First-principles data

r²SCAN run on Ag3Au2Ca (C2/m, no. 12) finished: interband ε2 (3 eV) = 3.7, interband ε2 (5 eV) = 4.8
r²SCAN run on Mg5Rh4Au (P4/mmm) finished: interband ε2 (3 eV) = 7.7, interband ε2 (5 eV) = 4.8
r²SCAN run on La2Nb2O5Se2 (I4/mmm) finished: interband ε2 (3 eV) = 0.91, interband ε2 (5 eV) = 5.9
r²SCAN run on YZr2 (Cmcm, no. 63) finished: interband ε2 (0.5 eV) = 67, interband ε2 (0.75 eV) = 62, interband ε2 (1 eV) = 40, interband ε2 (1.25 eV) = 33, interband ε2 (1.5 eV) = 35, interband ε2 (2 eV) = 24
r²SCAN run on Ir6ScZr (P4/mmm, no. 123) finished: interband ε2 (0.5 eV) = 46, interband ε2 (0.75 eV) = 53, interband ε2 (1 eV) = 52, interband ε2 (1.25 eV) = 48, interband ε2 (1.5 eV) = 27, interband ε2 (2 eV) = 26
r²SCAN run on MgCu2Ga3 (Immm) finished: interband ε2 (0.5 eV) = 102, interband ε2 (0.75 eV) = 83, interband ε2 (1 eV) = 59, interband ε2 (1.25 eV) = 44, interband ε2 (1.5 eV) = 41, interband ε2 (2 eV) = 27
r²SCAN run on Au2NiSc4Zn (R-3m, no. 166) finished: interband ε2 (0.5 eV) = 90, interband ε2 (0.75 eV) = 30, interband ε2 (1 eV) = 13, interband ε2 (1.25 eV) = 7.5, interband ε2 (1.5 eV) = 7.2, interband ε2 (2 eV) = 9.5
r²SCAN run on hexagonal ditantalum nitride (P-31m, no. 162) finished: interband ε2 (0.5 eV) = 23, interband ε2 (0.75 eV) = 16, interband ε2 (1 eV) = 19, interband ε2 (1.25 eV) = 24, interband ε2 (1.5 eV) = 28, interband ε2 (2 eV) = 24
r²SCAN run on Ca2In9Mg (P4/mmm, no. 123) finished: interband ε2 (3 eV) = 5.8, interband ε2 (5 eV) = 2.8
r²SCAN run on BaHf3N4 (P6_3/mmc, no. 194) finished: interband ε2 (0.5 eV) = 17, interband ε2 (0.75 eV) = 26, interband ε2 (1 eV) = 18, interband ε2 (1.25 eV) = 9.2, interband ε2 (1.5 eV) = 5.8, interband ε2 (2 eV) = 1.6
r²SCAN run on In2Mg2Pd3 (R-3m, no. 166) finished: interband ε2 (0.5 eV) = 74, interband ε2 (0.75 eV) = 54, interband ε2 (1 eV) = 27, interband ε2 (1.25 eV) = 24, interband ε2 (1.5 eV) = 19, interband ε2 (2 eV) = 8.9
r²SCAN run on Nb3Si2Ti3 (R32, no. 155) finished: interband ε2 (0.5 eV) = 118, interband ε2 (0.75 eV) = 51, interband ε2 (1 eV) = 38, interband ε2 (1.25 eV) = 35, interband ε2 (1.5 eV) = 29, interband ε2 (2 eV) = 25
r²SCAN run on Y2PtAgAl4 (Amm2) finished: interband ε2 (0.5 eV) = 24, interband ε2 (0.75 eV) = 21, interband ε2 (1 eV) = 27, interband ε2 (1.25 eV) = 32, interband ε2 (1.5 eV) = 28, interband ε2 (2 eV) = 23
r²SCAN run on CTiV2 (Cmcm, no. 63) finished: interband ε2 (3 eV) = 20, interband ε2 (5 eV) = 11
r²SCAN run on InSi2Y2 (Pbam, no. 55) finished: interband ε2 (3 eV) = 17, interband ε2 (5 eV) = 7.9
r²SCAN run on AgGa3Y2Zn4 (P-4m2, no. 115) finished: interband ε2 (0.5 eV) = 68, interband ε2 (0.75 eV) = 42, interband ε2 (1 eV) = 25, interband ε2 (1.25 eV) = 19, interband ε2 (1.5 eV) = 18, interband ε2 (2 eV) = 16
r²SCAN run on Ti3ZnC (C2/m) finished: interband ε2 (3 eV) = 13, interband ε2 (5 eV) = 8.2
r²SCAN run on Ag7Sr3Zn2 (R-3m, no. 166) finished: interband ε2 (0.5 eV) = 138, interband ε2 (0.75 eV) = 74, interband ε2 (1 eV) = 41, interband ε2 (1.25 eV) = 24, interband ε2 (1.5 eV) = 15, interband ε2 (2 eV) = 8.4
r²SCAN run on MgSn2Y (I-42m, no. 121) finished: interband ε2 (3 eV) = 20, interband ε2 (5 eV) = 7.0
r²SCAN run on YNi2Ge (P63/mmc) finished: interband ε2 (3 eV) = 7.5, interband ε2 (5 eV) = 7.7
r²SCAN run on AgCa2Rh (Fm-3m, no. 225) finished: interband ε2 (3 eV) = 4.4, interband ε2 (5 eV) = 3.4
r²SCAN run on Co3LaSi7 (R-3c, no. 167) finished: interband ε2 (0.5 eV) = 16, interband ε2 (0.75 eV) = 21, interband ε2 (1 eV) = 22, interband ε2 (1.25 eV) = 24, interband ε2 (1.5 eV) = 21, interband ε2 (2 eV) = 22
r²SCAN run on Ni5Si3 (C2/c, no. 15) finished: interband ε2 (3 eV) = 8.2, interband ε2 (5 eV) = 11
r²SCAN run on AsCTiV (P6_3mc, no. 186) finished: interband ε2 (0.5 eV) = 66, interband ε2 (0.75 eV) = 52, interband ε2 (1 eV) = 44, interband ε2 (1.25 eV) = 37, interband ε2 (1.5 eV) = 27, interband ε2 (2 eV) = 21
r²SCAN run on La6AuIn (I4/mmm) finished: interband ε2 (0.5 eV) = 85, interband ε2 (0.75 eV) = 70, interband ε2 (1 eV) = 52, interband ε2 (1.25 eV) = 48, interband ε2 (1.5 eV) = 37, interband ε2 (2 eV) = 23
r²SCAN run on HPaRh3 (Pm-3m, no. 221) finished: interband ε2 (0.5 eV) = 17, interband ε2 (0.75 eV) = 22, interband ε2 (1 eV) = 23, interband ε2 (1.25 eV) = 16, interband ε2 (1.5 eV) = 22, interband ε2 (2 eV) = 11
r²SCAN run on BaIn9Sr2 (R-3m, no. 166) finished: interband ε2 (3 eV) = 9.9, interband ε2 (5 eV) = 2.8
r²SCAN run on AlAu3CuGa (P2_1/m, no. 11) finished: interband ε2 (0.5 eV) = 115, interband ε2 (0.75 eV) = 83, interband ε2 (1 eV) = 52, interband ε2 (1.25 eV) = 38, interband ε2 (1.5 eV) = 31, interband ε2 (2 eV) = 19
r²SCAN+U run on CsO8V2W (P-3m1, no. 164) finished: interband ε2 (3 eV) = 0.31, interband ε2 (5 eV) = 3.5
r²SCAN run on Cu3MoS4 (P-43m, no. 215) finished: interband ε2 (3 eV) = 8.3, interband ε2 (5 eV) = 2.9
r²SCAN run on CaMgZn11 (C2/m, no. 12) finished: interband ε2 (0.5 eV) = 115, interband ε2 (0.75 eV) = 78, interband ε2 (1 eV) = 60, interband ε2 (1.25 eV) = 41, interband ε2 (1.5 eV) = 43, interband ε2 (2 eV) = 30
r²SCAN run on BiPd7 (Fm-3m, no. 225) finished: interband ε2 (0.5 eV) = 95, interband ε2 (0.75 eV) = 67, interband ε2 (1 eV) = 57, interband ε2 (1.25 eV) = 46, interband ε2 (1.5 eV) = 36, interband ε2 (2 eV) = 23